DFT results

Task: estimate the LDA result for AuIn<sub>3</sub>P<sub>2</sub>Te<sub>2</sub> (space group #115).
Answer: shear modulus (Hill average) 19.73 GPa, Young's modulus (Hill average) 53.58 GPa, elastic constant C11 88.87 GPa, elastic constant C12 42.81 GPa, elastic constant C13 55.00 GPa and elastic constant C33 83.77 GPa

Q: What does EAM (force field) give for CoPt<sub>2</sub>Ni<sub>5</sub> (space group #139) (+0.75% [001] uniaxial strain)?
A: The energy relative to the unstrained cell is 0.133 meV/atom and the uniaxial stress, positive in tension is 0.493 GPa.

Q: What does evGW@r2SCAN give for InAlO3 (space group R3c) (-1.5% biaxial strain in the (0001) plane)?
A: The calculated band gap is 5.12 eV.

Task: estimate the PBEsol result for Mo<sub>4</sub>CrAlN<sub>2</sub> (space group #187).
Answer: calculated band gap 0.00 eV

Task: estimate the CHGNet 0.3.0+D3(BJ) (machine-learned potential) result for Sc3Y2Ga2N7 (space group R3m) (at 12 GPa).
Answer: volume 10.9 Å³ per atom

Q: What does r²SCAN give for W<sub>4</sub>Ru<sub>3</sub>Co (space group #139) (same cell size and shape as Ta<sub>4</sub>Ru<sub>3</sub>Co)?
A: The density of states within about 0.2 eV of the Fermi level is 0.915 states/eV per atom, the spin polarisation near the Fermi level is -14.09 % and the largest spin moment on one atom is 1.837 μB.

Task: estimate the PET-OMat-S (machine-learned potential) result for rocksaline MgWN<sub>2</sub>.
Answer: bulk modulus 258 GPa

Q: What does HSE06 give for MnH2 (space group Fm-3m)?
A: The largest spin moment on one atom is 3.309 μB.

Q: What does MACE-MPA-0 (machine-learned potential) give for VMoAlGe<sub>3</sub> (space group #8)?
A: The shear modulus (Hill average) is 101.3 GPa, the Young's modulus (Hill average) is 246.1 GPa, the Poisson's ratio (Hill average) is 0.214, the longitudinal speed of sound in a polycrystal is 6.232 km/s, the transverse speed of sound in a polycrystal is 3.758 km/s and the elastic Debye temperature is 500.4 K.

Q: What does PBEsol give for BaMgAg2Al (space group F222) (F222 order)?
A: The formation energy is -0.22 eV per atom.

Q: What does EAM (force field) give for Au<sub>3</sub>Ag<sub>4</sub> (space group #71) (+2.25% [100] uniaxial strain)?
A: The energy relative to the unstrained cell is 2.536 meV/atom and the uniaxial stress, positive in tension is 2.014 GPa.

Q: What does MN12-SX give for chromium diarsenide (space group #34)?
A: The largest spin moment on one atom is 3.201 μB.

Q: What does r2SCAN+SOC give for W4Nb5 (space group P-3m1)?
A: The density of states within about 0.2 eV of the Fermi level is 0.707 states/eV per atom.

Task: estimate the HSE06 result for InNbP<sub>2</sub>O<sub>8</sub> (space group #12) (external pressure of 3 GPa).
Answer: calculated band gap 2.45 eV

Task: estimate the PET-OMAD-S (machine-learned potential) result for sodium metathioantimonite (space group #12) (+1.5% (001) biaxial strain).
Answer: energy relative to the unstrained cell 2.720 meV/atom and mean in-plane stress, positive in tension 1.290 GPa

Q: What does WC give for Ti3VO8 (space group Immm)?
A: The magnetic moment is 0.08 μB per atom.

Task: estimate the r²SCAN result for Sn<sub>2</sub>Sb<sub>2</sub>Te<sub>3</sub>S<sub>2</sub> (space group #8) (-4.5% (100) biaxial strain).
Answer: longest distance from Sn to its first shell of neighbours 3.435 Å and strain normal to the (100) plane 1.215 %

Task: estimate the PBEsol result for a nanosheet of molybdenum(IV) telluride (in-plane ε<sub>xx</sub> = ε<sub>yy</sub> = +3.2%).
Answer: density of states within about 0.2 eV of the Fermi level 0.267 states/eV per atom, energy relative to the unstrained cell 26.29 meV/atom and mean in-plane stress, positive in tension 3.477 N/m

Task: estimate the r2SCAN+SOC result for B<sub>2</sub>AsSb (space group #160).
Answer: volume 15.9 Å³ per atom

Q: What does optPBE-vdW give for TiSb<sub>3</sub>P (space group #6)?
A: The calculated band gap is 0.00 eV.

Task: estimate the vdW-DF2 result for Ti<sub>10</sub>PdPt (space group #12).
Answer: volume 17.5 Å³ per atom

Q: What does PET-OMat-S (machine-learned potential) give for CaCrRh<sub>2</sub> (space group #123) (remark: without LO-TO splitting)?
A: The highest zone-center phonon is 247 cm⁻¹.

Q: What does r2SCAN+SOC give for Mg5Ag6In (space group Immm)?
A: The formation energy is -0.20 eV per atom.

Task: estimate the vdW-DF-cx result for CaLaIrCo (space group #38).
Answer: formation energy -0.21 eV per atom